Computed values

- BiSbTe<sub>3</sub>, 2D slab: revPBE+D3(BJ) electron affinity χ 4.15 eV